When monoclinic In₂MnNiO₆ (P2₁/c) (transition: Curie) is calculated with r2SCAN+U fit to orders, the mean-field Curie temperature by the fit to orders is 129 K, the Curie-Weiss temperature by the fit to orders is 121 K, the magnon bandwidth by the fit to orders is 60 meV and the spin-wave stiffness by the fit to orders is 51 meV Å².

When orthorhombic PdGeS (Pca2₁) is calculated with DFT-r2SCAN, the bulk modulus is 118 GPa.